[hybrid DFT (HSE06)] SnTiBa₂O₆ (No. 225) (remark: doubtful: the cell and its end members may not have kept one structure): energy of mixing from BaSnO3 and BaTiO3 in the Pm-3m structure = -7.409 meV/atom